{"compound": "Ga2NAs", "space_group": "C2/m", "method": "GGA-PBEsol", "unit-cell parameter a [angstrom]": 12.29, "unit-cell parameter b [angstrom]": 3.548, "cell length c [angstrom]": 6.222, "calculated density [g/cm³]": 5.678, "nearest-neighbor distance averaged over all atoms [angstrom]": 1.984, "angle between the a and c axes of the conventional cell [degrees]": 100.0}